First-principles data

## initially clean (100) surface of ZrN after 1.2 N per nm² have each been replaced by 2 O, cell area 0.84 nm²
r2SCAN+rVV10 results
remark: from a provisional projection
mean O-Zr ICOHP for added O bonded to 5 Zr: -2.72 eV
mean ICOBI per O–Zr bond, added O with 5 Zr neighbours: 0.34